Calculated properties

neutral Li atom interacting with a neutral Os atom in vacuum, lowest electronic state found, spin-unrestricted by scalar-relativistic r2SCAN → expectation value of S² (0.4 Å apart) 0.75, expectation value of S² (0.45 Å apart) 0.75, expectation value of S² (0.5 Å apart) 0.75, expectation value of S² (0.6 Å apart) 0.75, expectation value of S² (0.7 Å apart) 0.75, expectation value of S² (0.8 Å apart) 0.76
an isolated pair of neutral Sr and Re atoms, lowest electronic state found, spin-unrestricted by scalar-relativistic r2SCAN → expectation value of S² (0.35 Å apart) 3.79, expectation value of S² (0.4 Å apart) 0.76, expectation value of S² (0.45 Å apart) 0.75, expectation value of S² (0.5 Å apart) 0.76, expectation value of S² (0.6 Å apart) 0.76, expectation value of S² (0.7 Å apart) 0.75
an isolated pair of neutral Be and Xe atoms, lowest electronic state found, spin-unrestricted by scalar-relativistic r2SCAN → expectation value of S² (0.4 Å apart) 2.00, expectation value of S² (0.45 Å apart) 2.00, expectation value of S² (0.5 Å apart) 0.10, expectation value of S² (0.6 Å apart) 2.00, expectation value of S² (0.7 Å apart) 2.01, expectation value of S² (0.8 Å apart) 2.01
neutral Mg atom interacting with a neutral Ge atom in vacuum, lowest electronic state found, spin-unrestricted by scalar-relativistic r2SCAN → expectation value of S² (0.5 Å apart) 0.00, expectation value of S² (0.6 Å apart) 2.01, expectation value of S² (0.7 Å apart) 0.00, expectation value of S² (0.8 Å apart) 0.00, expectation value of S² (0.9 Å apart) 2.01, expectation value of S² (1 Å apart) 2.01
neutral Te atom interacting with a neutral Bi atom in vacuum, lowest electronic state found, spin-unrestricted by scalar-relativistic r2SCAN → expectation value of S² (0.4 Å apart) 3.76, expectation value of S² (0.45 Å apart) 0.75, expectation value of S² (0.5 Å apart) 0.75, expectation value of S² (0.6 Å apart) 0.75, expectation value of S² (0.7 Å apart) 0.75, expectation value of S² (0.8 Å apart) 3.77
neutral He atom interacting with a neutral Re atom in vacuum, lowest electronic state found, spin-unrestricted by scalar-relativistic r2SCAN → expectation value of S² (1.4 Å apart) 3.84, expectation value of S² (1.5 Å apart) 8.78, expectation value of S² (1.6 Å apart) 8.78, expectation value of S² (1.8 Å apart) 8.78, expectation value of S² (2 Å apart) 8.79, expectation value of S² (2.2 Å apart) 8.79
neutral Ar atom interacting with a neutral Zr atom in vacuum, lowest electronic state found, spin-unrestricted by scalar-relativistic r2SCAN → expectation value of S² (0.25 Å apart) 2.06, expectation value of S² (0.3 Å apart) 2.09, expectation value of S² (0.35 Å apart) 2.39, expectation value of S² (0.4 Å apart) 0.00, expectation value of S² (0.45 Å apart) 0.00, expectation value of S² (0.5 Å apart) 0.00
neutral P atom interacting with a neutral Ba atom in vacuum, lowest electronic state found, spin-unrestricted by scalar-relativistic r2SCAN → expectation value of S² (0.25 Å apart) 4.75, expectation value of S² (0.3 Å apart) 4.75, expectation value of S² (0.35 Å apart) 0.76, expectation value of S² (0.4 Å apart) 0.76, expectation value of S² (0.45 Å apart) 3.76, expectation value of S² (0.5 Å apart) 3.76
neutral S atom interacting with a neutral Y atom in vacuum, lowest electronic state found, spin-unrestricted by scalar-relativistic r2SCAN → expectation value of S² (1.8 Å apart) 0.75, expectation value of S² (2 Å apart) 0.75
neutral He atom interacting with a neutral In atom in vacuum, lowest electronic state found, spin-unrestricted by scalar-relativistic r2SCAN → expectation value of S² (0.3 Å apart) 3.75, expectation value of S² (0.35 Å apart) 3.75, expectation value of S² (0.4 Å apart) 3.75, expectation value of S² (0.45 Å apart) 3.75, expectation value of S² (0.5 Å apart) 3.75, expectation value of S² (0.6 Å apart) 3.75
neutral C atom interacting with a neutral Te atom in vacuum, lowest electronic state found, spin-unrestricted by scalar-relativistic r2SCAN → expectation value of S² (0.15 Å apart) 2.00, expectation value of S² (0.2 Å apart) 2.01, expectation value of S² (0.25 Å apart) 2.01, expectation value of S² (0.3 Å apart) 2.01, expectation value of S² (0.35 Å apart) 2.01, expectation value of S² (0.4 Å apart) 2.01
neutral K atom interacting with a neutral Sc atom in vacuum, lowest electronic state found, spin-unrestricted by scalar-relativistic r2SCAN → expectation value of S² (1.1 Å apart) 2.03, expectation value of S² (1.2 Å apart) 2.01, expectation value of S² (1.3 Å apart) 2.02, expectation value of S² (1.4 Å apart) 2.03, expectation value of S² (1.5 Å apart) 2.03, expectation value of S² (1.6 Å apart) 2.04
neutral Ga atom interacting with a neutral Tc atom in vacuum, lowest electronic state found, spin-unrestricted by scalar-relativistic r2SCAN → expectation value of S² (0.7 Å apart) 0.00, expectation value of S² (0.8 Å apart) 0.00, expectation value of S² (0.9 Å apart) 0.00, expectation value of S² (1 Å apart) 0.00, expectation value of S² (1.1 Å apart) 0.00, expectation value of S² (1.2 Å apart) 0.00
neutral S atom interacting with a neutral Sc atom in vacuum, lowest electronic state found, spin-unrestricted by scalar-relativistic r2SCAN → expectation value of S² (0.15 Å apart) 0.79, expectation value of S² (0.2 Å apart) 0.77, expectation value of S² (0.25 Å apart) 0.75, expectation value of S² (0.3 Å apart) 3.75, expectation value of S² (0.35 Å apart) 3.75, expectation value of S² (0.4 Å apart) 0.77
neutral Lu atom interacting with a neutral Bi atom in vacuum, lowest electronic state found, spin-unrestricted by scalar-relativistic r2SCAN → expectation value of S² (0.45 Å apart) 0.00, expectation value of S² (0.5 Å apart) 2.01, expectation value of S² (0.6 Å apart) 2.04, expectation value of S² (0.7 Å apart) 2.01, expectation value of S² (0.8 Å apart) 2.01, expectation value of S² (0.9 Å apart) 2.01
neutral H atom interacting with a neutral Fe atom in vacuum, lowest electronic state found, spin-unrestricted by scalar-relativistic r2SCAN → expectation value of S² (0.6 Å apart) 3.76, expectation value of S² (0.7 Å apart) 3.76, expectation value of S² (0.8 Å apart) 3.76, expectation value of S² (0.9 Å apart) 3.77, expectation value of S² (1 Å apart) 3.77, expectation value of S² (1.1 Å apart) 3.77